(100)-oriented U2C2Se surface (C2/c)
functional: RPBE
adsorption energy of H by RPBE: -0.43 eV
adsorption energy of CH3 by RPBE: 0.63 eV
adsorption energy of H less that of CH3 by RPBE: -1.06 eV

Cu2CdGeTe3S (Cm)
functional: HSE
computed band gap: 0.73 eV

(110)-oriented BaSrAuGe3 surface (Fmmm)
functional: r²SCAN
work function: 3.10 eV

Fe4Ni (I4/m)
functional: r²SCAN
surface energy of the lowest termination of the easiest face: 2.37 J/m²
work function of the lowest termination of the easiest face: 4.78 eV

Y12In11GaS36 (Pm)
functional: HSE06+D3
computed band gap with spin-orbit coupling: 2.98 eV
density: 3.79 g/cm³
energy above competing phases: 122 meV/atom

hexagonal lanthanum(III) oxide (P-3m1), point defect Mg_i
functional: the study of a defect (r2SCAN, against HSE06's band edges)
defect's formation energy in mid-gap, under the growth that favours it: 0.43 eV
interstitial's formation energy in mid-gap, from its element: 0.36 eV

Ni3Sn4 (C2/m)
functional: r²SCAN
magnetic moment: 0.00 μB/atom

SrYScTe4 (P2/m)
functional: r²SCAN
computed least direct gap: 0.69 eV

Y2GaTe (Cmcm)
functional: r²SCAN
computed band gap: 0.00 eV

La2SiO5 (P21/c)
functional: r2SCAN+rVV10
formation energy: -3.65 eV/atom

(105)-oriented ThSi2-type yttrium disilicide surface (I41/amd)
functional: RPBE
remark: on (105), O next to Y, H to Si
energy of H2O's fragments side by side in RPBE: -0.35 eV

Gd(SeO3)Cl (Pnma)
functional: r²SCAN
bulk modulus: 40 GPa